DFT results

wurtzite GaN in P63mc, Mn on Ga's site next to Si on Ga's site, charge +1, spin 2, about Cs symmetry, nucleus: Ga with 4 N at 1.93 to 2.01 Å, 3.13 Å from the atom with the most spin, mean of 2 alike
functional: r²SCAN on HSE06 geometries
⁶⁹Ga quadrupolar coupling constant C$_Q$: 13.7 MHz
N↑ − N↓ in the atom's Voronoi cell: 0.005 electrons